Calculated properties

[r2SCAN] gallium(III) nitride (GaN), boron dopant on a gallium site neighboring a calcium dopant on a gallium site, charge 0, Cs symmetry, local vibrational mode: the 2nd highest of 9: fraction of the mode's kinetic energy localized on the defect's B atom = 0.66, mode kinetic energy fraction on N at 1.54 Å from the defect B atom (higher value of 2 such neighbors) = 0.14, KE(N)/KE(mode) for N at 1.54 Å from defect B (lower ratio of 2 such atoms) = 0.12, mode kinetic energy fraction on N at 1.44 Å from the defect's B = 0.03, angle of the mode eigenvector to the crystallographic c axis at the defect's boron atom = 90 deg
[PBE0-D3(BJ)//ωB97X-D3(BJ)] gaseous Hf(NHtBu)(OMe)3, name: (tert-butylamido)trimethoxohafnium (remark: not checked against measurements; the ion is at best metastable): adiabatic electron affinity = -0.53 eV, anion VDE = 0.41 eV
[r2SCAN] 4H-SiC (space group P63mc), N on C's site next to a vacancy of C, on the hexagonal site of C and the quasi-cubic site of C, net spin 0 μB at charge +1 and 1 μB at charge 0, in a metastable form at charge 0 (remark: such energies were too low in their lab check): Eem^vert (e⁻ capture, initial q = +1) = 0.31 eV, E_abs for electron photoemission to the conduction band from q = 0 (vertical) = 1.53 eV, vertical photoluminescence energy for hole capture at charge 0 = 1.08 eV, vertical absorption energy for exciting a valence band electron to the defect at charge +1 = 2.29 eV
[HSE06 ΔSCF] commensurately strained Al0.25Ga0.75N on (0001) GaN, N atom (bonded to 1 Al at 1.90 Å and 3 Ga at 1.94 to 1.98 Å; 3.2 Å from the defect's centre; 6.0 Å into the Al0.25Ga0.75N from the interface at the Ga face (0001) of GaN) at an N vacancy (charge +1; 6.1 Å into the Al0.25Ga0.75N from the interface at the Ga face (0001) of GaN) in a stack (remark: atoms' shifts narrowly missed their lab check; one small model of the interface; the alloy is an ordered stand-in): N 1s CLS vs. the same atom with the defect absent = 0.42 eV
[r²SCAN+rVV10//rev-vdW-DF2] cyclo[CH(SiH3)CHCHCHCH] on ZrSi2(021) with Si termination (cell axes ordered c < a < b) (remark: the same calculation in rev-vdW-DF2 missed its lab check): adsorption energy E_ads (negative = bound) = -1.54 eV, formation energy referenced to gas-phase SiH4, CH4 and H2 = 5.22 eV
[DD-r²SCAN + one-dimensional multiphonon theory with HSE06 coupling] InGaZnO4 (space group P2/m), Ga on Zn's site next to a vacancy of In, with its cations ordered, on the In site with 6 O neighbours at a mean 2.19 Å, net spin 2 μB at charge +2 and 1 μB at charge +1 (remark: the same atoms are lower as another defect; from an extrapolated curve; other routes probably dominate; such values missed their lab check badly, and real capture can be far faster): σn(T = 300 K) for direct multiphonon capture of an electron at a defect of charge +2 = 2.4e-19 cm²
[LC-ωPBE-D3(BJ)/SMD//B3LYP-D4] reaction of the F⁻ anion with Si(OH)F2–OSiH3 (model compound for SiO2) that cleaves the Si–O linkage in water, 4 further explicit waters, etchant at 1 mol/L, associative path (remark: this method missed its lab check; in ωB97M-V/SMD it lies below a neighboring minimum, so is no barrier from that side): fourth transition-state free energy with respect to infinitely separated reactants (hydrogen transfer, 25 °C) = 42.1 kJ/mol
[r2SCAN] zircon-type ZrSiO4, silver dopant on a silicon site (remark: this charge state isn't settled): nearest-neighbour Ag–O distance, charge state -1 = 1.88 Å, Δr(Ag) from the lattice site, q = -1 = 0.62 Å, nearest-neighbour Ag–O distance, charge state -2 = 1.94 Å, Δr(Ag) from the lattice site, q = -2 = 0.68 Å, nearest-neighbour Ag–O distance, charge state -3 = 1.99 Å, Δr(Ag) from the lattice site, q = -3 = 0.87 Å
[r2SCAN] amorphous In-Ga-Zn-O (In:Ga:Zn = 3:2:1), O atom (neighbours Ga at 1.90 Å (which has 4 O), In at 2.28 Å (5 O), In at 2.34 Å (6 O), In at 2.35 Å (5 O); 2.48 Å from the defect) at an O vacancy (charge 0; the missing O was bonded to 4 In; nearest metals In at 1.7 Å, In at 2.1 Å, In at 2.1 Å, In at 2.3 Å and Ga at 3.3 Å) (remark: not checked against measurements; a learned potential made the glass; with the core hole its sign may differ): O 1s binding energy shift without final-state effects, relative to the O average in the defect-free film = 0.16 eV, initial-state O 1s core-level binding energy shift relative to the same atom in the defect-free structure = 0.60 eV
[HSE06 (partly with r²SCAN force constants) + T-matrix and Boltzmann transport] β-gallium(III) oxide (space group C2/m), cadmium dopant on a gallium site, octahedral Ga site, charge -1, no free-carrier scattering, 1e20 defects/cm³ (remark: the same calculation in r2SCAN missed its lab check on dopants that give free carriers; the defect's scattering is probably a little low): average inverse relaxation time for phonon-defect scattering at 1.5 THz = 1.7 ns⁻¹, average inverse relaxation time for phonon-defect scattering at 2 THz = 12 ns⁻¹, average inverse relaxation time for phonon-defect scattering at 3 THz = 68 ns⁻¹, average inverse relaxation time for phonon-defect scattering at 4 THz = 75 ns⁻¹, average inverse relaxation time for phonon-defect scattering at 6 THz = 63 ns⁻¹
[r2SCAN] substitutional Al on Mo sites at the MoSi2(110)/TiN(111) interface (tetragonal MoSi2, N-terminated TiN), one solute atom per 0.71 nm², matched at 4:9 surface cells, rotated by 0.1°, TiN strained by 0.9% and 0.6% (remark: not checked against measurements; an idealized interface, with no sites tried inside the TiN; the solute relaxes over 1 Å off that site): energy change on moving the solute from a substitutional site in bulk MoSi2 to the most stable segregation site = -4.31 eV
[r²SCAN ΔSCF on r²SCAN+rVV10 geometries] hydroxylated anatase TiO2(001), with 4.7 terminal OH per nm², C atom (bonded to N and 2 C; C-N 1.35 Å, C-C 1.40 to 1.41 Å) of intact adsorbed benzotriazole, coverage 0.78 per nm² (remark: not checked against measurements; the real surface's full reconstruction is left out): core-level C 1s binding-energy shift (relative to C bonded to N and 2 C in gaseous benzotriazole, 1.36, 1.39 and 1.41 Å from its heavy neighbours) = -0.07 eV, initial-state part of the C 1s shift (relative to C bonded to N and 2 C in gaseous benzotriazole, 1.36, 1.39 and 1.41 Å from its heavy neighbours) = 1.05 eV, final-state (screening) part of the C 1s shift (relative to C bonded to N and 2 C in gaseous benzotriazole, 1.36, 1.39 and 1.41 Å from its heavy neighbours) = -1.12 eV
[PBEsol on HSE06 geometries] magnesia (MgO), boron dopant on a magnesium site neighboring a titanium dopant on a magnesium site, charge +2, spin 1/2, about C1 symmetry, nucleus: Ti with 6 O at 1.97 to 2.15 Å, part of the defect and with the most spin (remark: not checked against measurements): CQ(⁴⁷Ti) = 34.7 MHz
[transition-state theory on rev-vdW-DF2//r²SCAN+rVV10] AlN(10-10) with coadsorbed NH2 (one on each surface Al) and H (one on each surface N), etch step *Al + *NH2 + HCl(g) + H2O(g) → *Al-Cl + H2O(g) + NH3(g) (HCl turning NH2 into NH3, with H2O as the proton's relay), 0.93 nm² cell (remark: not checked against measurements; a higher saddle may lie on the way; the products lie above the transition state; the saddle covers only a later part of the step): log10(k/s⁻¹) for barrier crossing from the start of the reaction path at 25 °C = -8.6, log10(k/s⁻¹) for barrier crossing from the start of the reaction path at 250 °C = 0.7, log10(k/s⁻¹) for barrier crossing from the start of the reaction path at 600 °C = 5.7
[r2SCAN] amorphous indium-zinc oxide (5:1 In:Zn), O atom (bonded to 3 In and 1 Zn; 2.40 Å from the defect) at interstitial H (charge +1; as a hydroxyl; nearest metals Zn at 2.3 Å, Zn at 2.3 Å, In at 2.5 Å, In at 2.6 Å and In at 2.7 Å) (remark: such values missed their lab check; a learned potential made the glass): ¹⁷O quadrupolar coupling constant C_Q = 1.05 MHz, quadrupolar asymmetry parameter ηQ = 0.88
[RPBE-D3(0) on r²SCAN+rVV10 geometries] one S atom on free-standing monolayer h-BN with a four-atom hole (one N and its three neighbours) (remark: r2SCAN+rVV10 missed the one such barrier measured; bonds of the sheet break open; the top is no saddle, but the path's highest minimum; partly strain, at r2SCAN+rVV10's lattice constant): transition-state energy for permeation relative to the free atom = -5.18 eV, ETS for crossing the sheet vs an adatom on the pristine sheet = -4.45 eV
[r2SCAN] TaSi2 (space group P6222), Pd migration by the vacancy mechanism, on Si's site, paired with a vacancy of Si: Bader charge on Pd in the most stable configuration = -0.73 e, magnetic moment of Pd in the lowest-energy state = 0 Bohr magnetons, relaxation volume in the lowest-energy state = 3.1 Å³, d_min(Pd-Si) in the lowest-energy configuration = 2.56 Å, d_min(Pd-Ta) in the lowest-energy configuration = 2.67 Å
[r²SCAN on HSE06 geometries] monoclinic zirconium dioxide (space group P2_1/c), carbon dopant on an oxygen site neighboring a germanium dopant on a zirconium site, charge -1, spin 1/2, on the O site with 4 Zr at a mean 2.21 Å, about C1 symmetry, nucleus: Zr with 6 O at 2.07 to 2.29 Å and 1 C at 2.50 Å, 2.5 Å from the atom with the most spin (remark: this charge is never the stable one; the isotropic part lacks core polarization; in a test radical the isotropic part was over 25% off the all-electron value): axial hyperfine parameter b of ⁹¹Zr (defined by A∥ = a + 2b) = -1.81 MHz
[PBEsol] migration of B atoms through the bulk molybdenum lattice (remark: the same calculation in r2SCAN missed its lab check): hopping barrier of interstitial B = 1.24 eV
[optB88-vdW//rev-vdW-DF2] Pt(CO)2 on the (111) surface of platinum (remark: the same calculation in rev-vdW-DF2 missed its lab check): formation energy taking Pt(s), CH4(g), H2O(g) and H2(g) as the reference states = 2.59 eV
[binary-encounter-Bethe (BEB) theory on G0W0 levels//ωB97X-D3(BJ)] gaseous (CH2SiH3)2, name: 1,4-disilabutane (remark: not checked against measurements): ⟨σ_ion v⟩ for Maxwellian electrons at kT_e = 2 eV = 2.8e-16 m³/s, ⟨σ_ion v⟩ for Maxwellian electrons at kT_e = 3 eV = 2.7e-15 m³/s, ⟨σ_ion v⟩ for Maxwellian electrons at kT_e = 5 eV = 2e-14 m³/s, ⟨σ_ion v⟩ for Maxwellian electrons at kT_e = 10 eV = 1.1e-13 m³/s
[HSE06] self-trapped holes (a peroxide at charge +2) in amorphous Ga-Zn oxide (Ga:Zn = 2:1), on atoms within a few Å of an O site at the top of the valence band, originally bonded to Ga at 1.82 Å, Zn at 1.85 Å, Zn at 1.91 Å (remark: a learned potential made the glass; not checked against measurements, and a related check on crystals missed; one site in one model): (2+/0) level's depth below the conduction band minimum = 2.35 eV, (2+/0) level relative to the valence band maximum = 0.81 eV
[r2SCAN] amorphous In-Ga-Zn-O (In:Ga:Zn = 2:3:1), O atom (bonded to 3 Ga; 2.48 Å from the defect) at an O vacancy holding two H (charge 0; as two H on metals; the missing O was bonded to 1 In and 2 Ga; nearest metals In at 1.9 Å, Ga at 2.0 Å, Ga at 2.5 Å, Ga at 3.2 Å and Ga at 3.6 Å) (remark: such values missed their lab check; a learned potential made the glass; includes a lasting rearrangement of the glass): ¹⁷O quadrupolar coupling constant C_Q = 3.48 MHz, quadrupolar asymmetry parameter ηQ = 0.76
[r2SCAN] amorphous gallium-zinc oxide (1:1 Ga:Zn), O atom (bonded to 1 Ga and 3 Zn; 3.43 Å from the defect) at an O vacancy (charge 0; the missing O was bonded to 1 Ga and 2 Zn; nearest metals Ga at 1.5 Å, Zn at 1.6 Å, Zn at 1.7 Å, Zn at 3.5 Å and Zn at 3.6 Å) (remark: not checked against measurements; a learned potential made the glass; with the core hole its sign may differ): O 1s binding energy shift without final-state effects, relative to the O average in the defect-free film = -0.24 eV, initial-state O 1s core-level binding energy shift relative to the same atom in the defect-free structure = 0.04 eV